First-principles data

Within DFT (LDA), a neutral As vacancy (site 2 of 3) in In3GaPAs3 (space group Pm) (32-atom cell, from the pure elements) (remark: doubtful: it includes the strain energy of another functional's geometry) is found to have a formation energy E_f of 3.02 eV.

A neutral Cd vacancy (next to 2 S and 2 Se) in Cd2Zn2S3Se (space group Pmm2) (32-atom cell, from the pure elements) was studied in DFT (PBE), where its formation energy E_f equals 3.32 eV.

A neutral Sb vacancy (site 2 of 2) in Al4PAsSb2 (space group P1) (32-atom cell, from the pure elements) was studied in DFT (r2SCAN) (remark: doubtful: it includes the strain energy of another functional's geometry), where its formation energy E_f equals 2.89 eV.

Within DFT (PBEsol), a neutral Ru-site vacancy in RuCuAl4 (space group R-3m) (24-atom supercell, referenced to the pure elements) is found to have a formation energy E_f of 1.50 eV.

Within MACE-MPA-0 (machine-learned potential), neutral O at an interstitial site in Hf2Zr3NbN6 (space group P2/m) (24-atom supercell, referenced to the pure elements) is found to have a formation energy E_f of -0.25 eV.

Within DFT (PBEsol), a neutral O-site vacancy (6-fold site) in Sr2HfRuO6 (space group I4/m) (30-atom supercell, referenced to the pure elements) (remark: doubtful) is found to have a formation energy E_f of 5.01 eV.

Within SevenNet-0 (machine-learned potential), a neutral In-on-La antisite in LaIn3 (space group Pm-3m) (32-atom cell, La-rich) is found to have a formation energy E_f of 2.60 eV.

A neutral Cu vacancy in NiCu2 (space group Immm) (27-atom cell, Cu-rich) was studied in DFT (LDA) (remark: doubtful: it includes the strain energy of another functional's geometry), where its formation energy E_f equals 1.83 eV.

Within DFT (PBEsol), a neutral Sr antisite on the Ti site in tausonite (strontium titanate) (40-atom supercell, referenced to the pure elements) is found to have a formation energy E_f of 10.40 eV.

Within DFT (PBEsol), neutral O at an interstitial site in copper hydride (space group P6_3mc) (in the copper-rich limit, using a cell of 48 atoms) is found to have a formation energy E_f of -1.11 eV.

A neutral Se-site vacancy (site 2 of 2) in Cd3S2Se (space group Cm) (36-atom supercell, referenced to the pure elements) was studied in WC (remark: doubtful: it includes the strain energy of another functional's geometry), where its formation energy E_f equals 2.45 eV.

Within DFT (PBEsol), a neutral Cd self-interstitial in ScCd3 (space group P6_3/mmc) (in the cadmium-rich limit, using a cell of 24 atoms) is found to have a formation energy E_f of 2.31 eV.

Within DFT (r2SCAN), neutral C at an interstitial site in Nb2MoN3 (space group Cmcm) (36-atom supercell, referenced to the pure elements) is found to have a formation energy E_f of 4.46 eV.

A neutral Si-site vacancy (next to 5 Si, 2 Ta and 3 W) in TaW3Si8 (space group P4/mmm) (24-atom supercell, referenced to the pure elements) was studied in DFT (PBEsol), where its formation energy E_f equals 3.08 eV.

A neutral Al antisite on the As site (next to 3 Al and 1 Ga) in GaAl3PAs3 (space group R3m) (32-atom supercell, referenced to the pure elements) was studied in PET-OMat-S (machine-learned potential), where its formation energy E_f equals 3.04 eV.

A neutral Mg-site vacancy in Li4CaMgSi2 (space group R3m) (32-atom supercell, referenced to the pure elements) was studied in DFT (r2SCAN) (remark: doubtful: it includes the strain energy of another functional's geometry), where its formation energy E_f equals 0.19 eV.

Within PET-MAD-S 1.6 (machine-learned potential), a neutral Si-site vacancy in ditantalum silicide (space group I4/mcm) (in the tantalum-rich limit, using a cell of 24 atoms) is found to have a formation energy E_f of 1.31 eV.

Within DFT (PBE), a neutral Sc antisite on the In site in Sc2InAlN4 (space group R-3m) (32-atom supercell, referenced to the pure elements) (remark: doubtful: it includes the strain energy of another functional's geometry) is found to have a formation energy E_f of -5.05 eV.

Within r2SCAN+D3(BJ), a neutral Se antisite on the S site in In3GaSe3S (space group P3m1) (32-atom supercell, referenced to the pure elements) is found to have a formation energy E_f of 0.20 eV.

Within DFT (PBEsol), a neutral Ba-site vacancy in BaAl2 (space group Fd-3m) (in the aluminum-rich limit, using a cell of 24 atoms) is found to have a formation energy E_f of 1.41 eV.

Within PET-MAD-S 1.6 (machine-learned potential), a neutral Cu-site vacancy (5-fold site) in SrCu2Sb2 (space group P4/nmm) (30-atom supercell, referenced to the pure elements) is found to have a formation energy E_f of -0.01 eV.

Within PET-OMat-S (machine-learned potential), a neutral N-site vacancy in a sheet of aluminum nitride (in the nitrogen-rich limit, using a cell of 32 atoms) is found to have a formation energy E_f of 3.91 eV.

Within DFT (PBE), a neutral Ag-site vacancy (next to 8 Ag and 4 Sb) in Ag9InSnSb (space group P4mm) (24-atom supercell, referenced to the pure elements) (remark: doubtful) is found to have a formation energy E_f of 0.55 eV.

A neutral Cd antisite on the Zn site (site 2 of 2) in ordered Cd0.5Zn0.5S (space group P3m1) (32-atom supercell, referenced to the pure elements) was studied in vdW-DF-cx, where its formation energy E_f equals 0.22 eV.

A neutral O-site vacancy (site 2 of 4) in mullite-type Bi2Al4O9 (30-atom supercell, referenced to the pure elements) was studied in DFT (r2SCAN) (remark: doubtful: it includes the strain energy of another functional's geometry), where its formation energy E_f equals 7.07 eV.

Within PET-OMat-S (machine-learned potential), a neutral Si-site vacancy in zirconium silicon sulfide (space group P4/nmm) (24-atom supercell, referenced to the pure elements) is found to have a formation energy E_f of 2.11 eV.

A neutral S antisite on the In site (site 1 of 2) in indium monosulfide (space group P-6m2) (in the indium-rich limit, using a cell of 32 atoms) was studied in PBE+D3(BJ), where its formation energy E_f equals 3.72 eV.

A neutral Ge-site vacancy (next to 2 Ge and 2 Sn) in ordered Sn0.125Si0.375Ge0.5 (space group Pm) (32-atom supercell, referenced to the pure elements) was studied in DFT (LDA) (remark: doubtful: it includes the strain energy of another functional's geometry), where its formation energy E_f equals 1.34 eV.

Within PET-OMat-S+D3(BJ) (machine-learned potential), a neutral H interstitial in SnSi4C5 (space group R3m) (40-atom cell, from the pure elements) is found to have a formation energy E_f of 0.94 eV.

A neutral Si-site vacancy in LaScSi2O7 (space group C2) (33-atom supercell, referenced to the pure elements) was studied in DFT (PBE), where its formation energy E_f equals 12.03 eV.

Within DFT (LDA), a neutral Mo antisite on the W site in WMoS2Se2 (space group P3m1) (24-atom supercell, referenced to the pure elements) (remark: doubtful: it includes the strain energy of another functional's geometry) is found to have a formation energy E_f of -0.37 eV.

A neutral Al antisite on the Sb site (site 6 of 6) in GaAl5Sb6 (space group Pm) (24-atom supercell, referenced to the pure elements) was studied in DFT (PBEsol) (remark: doubtful), where its formation energy E_f equals 2.26 eV.